Computed values

compound  space group  method  undoped Seebeck coefficient at 300 K [μV/K]  undoped Seebeck coefficient at 600 K [μV/K]  undoped Seebeck coefficient at 900 K [μV/K]
MgHg₄Te₅  I4̄m2, #119  HSE06 with spin–orbit coupling  -309  -165  -125